Simulation summary

HSE06+D3(BJ) run on HfZr2Se3TeS2 [Cm] finished: computed energy band gap = 0.53 eV
DFT (LDA) run on CsRbBr2F2(100) [I4mm], 10.4 Å thin film finished: computed energy band gap = 1.90 eV
DFT-PBEsol run on RbMgIrCl6 (rubidium magnesium iridium chloride) [P312], (11-20) slab, 6.3 Å thin film finished: computed energy band gap = 0.79 eV
DFT-PBEsol run on BeAg2SnTe4 [I-4] finished: computed energy band gap = 0.32 eV
DFT-HSE06 run on intermetallic Ta3Mo [Pmma] finished: computed energy band gap = 0.00 eV
DFT-HSE06 run on intermetallic Hf3RhPd2Al3(10-10) [P-62m], 6.2 Å thin film finished: computed energy band gap = 0.00 eV
M06-SX run on yttrium disulfide (YS2) [P-1] finished: computed energy band gap = 3.16 eV
DFT-r2SCAN run on Mn2FeAs (manganese iron arsenide) [F-43m], (110) slab, 6.0 Å thin film finished: computed energy band gap = 0.00 eV
DFT-HSE06 run on intermetallic AgCu4 [I4/mmm] finished: computed energy band gap = 0.00 eV
HSEsol run on SiGe [Fmmm], (001) surface, 14.6 Å film, hydrogen-capped finished: computed energy band gap = 0.98 eV; vs experiment: Si0.5Ge0.5 (alloy, amorphous): optical gap 1.43 eV (film, hydrogenated a-Si,Ge:H, about 50 at.% Ge, magnetron sputtered, Tauc plot)
DFT-HSE06 run on Ni7GaAs2 [I4/mmm], (100) surface, 7.2 Å film finished: computed energy band gap = 0.00 eV
DFT-HSE06 run on intermetallic AuCu3In(001) [Imma], 12.7 Å thin film finished: computed energy band gap = 0.00 eV
DFT-PBEsol run on BAl4PSb2As2 [Pm] finished: computed energy band gap = 0.00 eV
OFR2 run on TaV2Si6 (tantalum vanadium silicide) [C222], (001) slab, 19.2 Å thin film finished: computed energy band gap = 0.00 eV
HISS run on BiSb3Te6, (010)-oriented film, about 8 Å thick, orientation given in the ordered crystal's axes, with selenium in place of the outermost tellurium finished: computed energy band gap = 1.12 eV
HISS+SOC run on intermetallic Sr2Pb(001) [Pnma], 5.0 Å thin film (remark: doubtful: the gap is so narrow that the bands may be crossed or inverted) finished: computed energy band gap = 0.12 eV